YGe (Pnma), Sb at the Ge position (Sb_Ge), 1 of 16 replaced | PET-OMAD-S (machine-learned potential) | energy of substitution 0.20 eV
tetragonal strontium titanium oxide (I4/mcm), Si at the O position (Si_O) (4-fold site), 1 of 24 replaced | SevenNet-l3i5 (machine-learned potential) | energy of substitution 8.99 eV
Au2Zn3Sn2 (P63/mmc), Cu at the Au position (Cu_Au) (11-fold site), 1 of 12 replaced | optB88-vdW (remark: doubtful: it includes the strain energy of another functional's geometry) | energy of substitution 0.35 eV
ScAuGa (P-6m2), Si at the Ga position (Si_Ga), 1 of 12 replaced | PBEsol | energy of substitution -0.15 eV
Rh2PtIn (I4/mmm), Cd substituting for In, 1 in 8 | HSE06 | energy of substitution 1.03 eV
Zr3NbO (R-3m), F at the O position (F_O), 1 of 7 replaced | r²SCAN+D3(BJ)-ATM | energy of substitution 2.38 eV
Pt3GaO8 (R-3m), Si at the Ga position (Si_Ga), 1 of 4 replaced | BEEF-vdW (remark: doubtful: it includes the strain energy of another functional's geometry) | energy of substitution -3.00 eV
Ag4TeO4S (P213), As at the S position (As_S), 1 of 4 replaced | SevenNet-l3i5 (machine-learned potential) | energy of substitution 1.39 eV